Tl<sub>6</sub>BiSbO<sub>6</sub> (Cm, No. 8) | DFT-PBE | mean distance between the bismuth site and the 3 closest atoms 2.109 angstrom
AsBi3 (Cm) | rVV10 | mean distance between the bismuth site and the 3 closest atoms 3.066 angstrom